Computed values

Within Boltzmann equation in PET-OMat, on a structure that the potential relaxed and DFT didn't, GdB2C (Pbam, #55) (temperature: 300) (remark: without scattering by electrons or spins; metallic, and in good metals electrons carry most of the heat; the lattice part leaves out scattering by electrons, so may be too high) is found to have an average lattice thermal conductivity at room temperature from the Boltzmann transport equation with a machine-learned potential of 43.01 W m⁻¹ K⁻¹, a highest principal lattice thermal conductivity at room temperature from the Peierls–Boltzmann equation with a machine-learned force field of 47.03 W m⁻¹ K⁻¹, a phonon thermal conductivity κph in the direction where it is lowest, from the Boltzmann equation with an ML potential at room temperature of 40.52 W m⁻¹ K⁻¹, a κL anisotropy (max/min) at room temperature from the phonon BTE with an ML potential of 1.16, a Tr(κL)/3 of the isotope-pure crystal at room temperature from the phonon Boltzmann equation with an ML interatomic potential of 48.25 W m⁻¹ K⁻¹ and a phonon thermal conductivity along a at room temperature from the BTE with MLIP force constants of 47.03 W m⁻¹ K⁻¹. Within Boltzmann equation in PET-MAD, on a structure that the potential relaxed and DFT didn't, RbK2LiGe2Si2 (Pnma) (temperature: 300) is found to have an average lattice thermal conductivity at room temperature from the Boltzmann transport equation with a machine-learned potential of 0.57 W m⁻¹ K⁻¹, a highest principal lattice thermal conductivity at room temperature from the Peierls–Boltzmann equation with a machine-learned force field of 0.69 W m⁻¹ K⁻¹, a phonon thermal conductivity κph in the direction where it is lowest, from the Boltzmann equation with an ML potential at room temperature of 0.41 W m⁻¹ K⁻¹, a κL anisotropy (max/min) at room temperature from the phonon BTE with an ML potential of 1.69, a Tr(κL)/3 of the isotope-pure crystal at room temperature from the phonon Boltzmann equation with an ML interatomic potential of 0.58 W m⁻¹ K⁻¹ and a mean relative phonon linewidth at room temperature (BTE, machine-learning potential) of 4.33 %. Within Boltzmann equation in PET-MAD, on a structure that the potential relaxed and DFT didn't, zinc germanium phosphide (P-4m2, #115) (temperature: 300) is found to have an average lattice thermal conductivity at room temperature from the Boltzmann transport equation with a machine-learned potential of 49.89 W m⁻¹ K⁻¹, a highest principal lattice thermal conductivity at room temperature from the Peierls–Boltzmann equation with a machine-learned force field of 51.61 W m⁻¹ K⁻¹, a phonon thermal conductivity κph in the direction where it is lowest, from the Boltzmann equation with an ML potential at room temperature of 46.43 W m⁻¹ K⁻¹, a κL anisotropy (max/min) at room temperature from the phonon BTE with an ML potential of 1.11, a Tr(κL)/3 of the isotope-pure crystal at room temperature from the phonon Boltzmann equation with an ML interatomic potential of 56.98 W m⁻¹ K⁻¹ and a mean relative phonon linewidth at room temperature (BTE, machine-learning potential) of 0.74 %. When ZnGeP2 (chalcopyrite, I-42d) is measured, the thermal conductivity is 36 W/(m K) (single crystal). Within Boltzmann equation in PET-MAD, on a structure that the potential relaxed and DFT didn't, La3Th9Sb13Te3 (R3, #146) (temperature: 300) is found to have an average lattice thermal conductivity at room temperature from the Boltzmann transport equation with a machine-learned potential of 1.30 W m⁻¹ K⁻¹, a highest principal lattice thermal conductivity at room temperature from the Peierls–Boltzmann equation with a machine-learned force field of 1.40 W m⁻¹ K⁻¹, a phonon thermal conductivity κph in the direction where it is lowest, from the Boltzmann equation with an ML potential at room temperature of 1.25 W m⁻¹ K⁻¹, a κL anisotropy (max/min) at room temperature from the phonon BTE with an ML potential of 1.12, a Tr(κL)/3 of the isotope-pure crystal at room temperature from the phonon Boltzmann equation with an ML interatomic potential of 1.30 W m⁻¹ K⁻¹ and a mean relative phonon linewidth at room temperature (BTE, machine-learning potential) of 1.01 %. Ti2Co3CuGa2 (P42/mcm) (temperature: 300) was studied in Boltzmann equation in PET-OMat, on a structure that the potential relaxed and DFT didn't (remark: without scattering by electrons or spins; metallic, and in good metals electrons carry most of the heat; the lattice part leaves out scattering by electrons, so may be too high), where its average lattice thermal conductivity at room temperature from the Boltzmann transport equation with a machine-learned potential equals 10.18 W m⁻¹ K⁻¹, its highest principal lattice thermal conductivity at room temperature from the Peierls–Boltzmann equation with a machine-learned force field equals 11.25 W m⁻¹ K⁻¹, its phonon thermal conductivity κph in the direction where it is lowest, from the Boltzmann equation with an ML potential at room temperature equals 9.64 W m⁻¹ K⁻¹, its κL anisotropy (max/min) at room temperature from the phonon BTE with an ML potential equals 1.17, its Tr(κL)/3 of the isotope-pure crystal at room temperature from the phonon Boltzmann equation with an ML interatomic potential equals 10.32 W m⁻¹ K⁻¹ and its phonon thermal conductivity along a at room temperature from the BTE with MLIP force constants equals 9.64 W m⁻¹ K⁻¹.